Computed values

Calculations on the gas-phase reaction AlCl2(NEtMe) → AlHCl2 + MeN=CHMe with ωB97M-V//PBE0-D3(BJ) (remark: not checked against measurements; the saddle lies below the separated products) yield an activation enthalpy at 298 K (one step) of 142.8 kJ/mol, a Gibbs energy of activation at 298 K and 1 bar (one step) of 146 kJ/mol, a Gibbs energy of activation at 500 K and 1 bar (one step) of 148 kJ/mol and a Gibbs energy of activation at 700 K and 1 bar (one step) of 149 kJ/mol. With ωB97M(2)//PBE0-D3(BJ), we obtain for the gas-phase reaction Ga(NEtMe)3 + H2S → Ga(NEtMe)2(SH) + HNEtMe (remark: not checked against measurements; the reactants first form a complex; the barrier from the reactants' complex may be much higher) an activation enthalpy at 298 K (one step, from separated reactants) of -4.3 kJ/mol.